Computed values

RPBE//rev-vdW-DF2 run on Nb(CH3)3Cl2 adsorbed on Si-terminated NbSi2(10-12) precovered with 7.8 Cl per nm², 1.53 nm² cell (remark: the same calculation in rev-vdW-DF2 missed its lab check on clean surfaces; the surface itself rearranges; an adsorbed state may be short-lived; the layer has a lower arrangement that the search missed) finished: binding energy to the surface (negative if bound) = 0.30 eV
r²SCAN+rVV10 with HSE06 band edges run on Ge4SeS3 [P-1], P on S's site, an ordered alloy, on the 2i site with 3 Ge neighbours at a mean 2.44 Å, with the pure elements as reservoirs (remark: not checked against measurements) finished: defect formation energy at mid-gap = 0.89 eV, q minimizing the formation energy E_f(q) at EF = Eg/2 above the VBM = -1 e